Calculated properties

Crystal; Space group; Case; Method; Remark; Effective mass of electrons [m₀]; measured
BaSrTi2O6; P4/mmm; -2.4% uniaxial strain along [110]; AM05; -; 0.54; -
trigonal Hg1 S2 Zn1; No. 156; -; PBE; -; 0.08; -
rhombohedral Cd5 S1 Se6 Zn2; No. 160; biaxial ε∥ = +4.5%, (10-10) plane; PBEsol; doubtful: the gap is so narrow that the bands may be inverted; 0.05; -
vacancy-ordered double perovskite Cs2TiCl6; -; at 6 GPa; PBEsol; -; 1.64; -
monoclinic Ge1 N4 Si2; No. 6; -; PBE; -; 0.41; -
zircon-type HfSiO4; -; +1.2% axial strain in the [100] direction; optB88-vdW; doubtful; 3.38; -
LaYIn2O6; P3m1; at 6 GPa; PBEsol; -; 0.33; -
monoclinic Nb1 O10 Ta3; No. 8; (100) in-plane biaxial strain of +1.5%, no out-of-plane cell relaxation; RPBE; doubtful; 0.45; -
monoclinic Cu2 In1 O4 Sc1; No. 10; biaxial ε∥ = -1%, (001) plane; revPBE; -; 0.60; -
greenockite (CdS); -; biaxial ε∥ = -2.4%, (11-20) plane; rSCAN; -; 0.15; unstrained CdS (P63mc): electron mass 0.2 m_e (at Γ)
Sr4GeSeTe4; R3m; -; PW91; -; 0.27; -
tetragonal Nb1 O4 Y1; No. 115; -; r2SCAN; doubtful; 0.69; -